First-principles data

With PBE0-D3(BJ), we obtain for gaseous [InMe2Br]2 a R(In-C), central atom-ligand of 2.134 angstrom, a R(In-Br), central atom-ligand of 2.730 angstrom, an IAO charge on the central In of 0.87 e, a q_Bader(In), central atom of 1.29 e and a M···M distance (M = central atom) of 3.843 angstrom.
Calculations on gaseous InMe3(PH3) (name: trimethyl(phosphine)indium) with ωB97X-D3(BJ) yield an In–C interatomic distance (central atom to ligand) of 2.165 angstrom, an interatomic distance d(In-P) of 2.794 angstrom, a C-In-C bond angle of 119 deg, a minimum C-In-P angle of 95 deg and a largest C–In–P bond angle of 96 deg.
Calculations on gaseous InMe(O2CH) (name: (formato)(methyl)indium) with ωB97X-D3(BJ) yield an In–C interatomic distance (central atom to ligand) of 2.180 angstrom, an In–O interatomic distance (central atom to ligand) of 2.274 angstrom, a ∠C–In–O of 107 deg and an O-In-O bond angle of 58 deg.
Calculations on gaseous InMe2(NMe2) with PBE0-D3(BJ) yield a R(In-C), central atom-ligand of 2.149 angstrom, a R(In-N), central atom-ligand of 2.035 angstrom, an IAO charge on the central In of 0.97 e and a q_Bader(In), central atom of 1.32 e.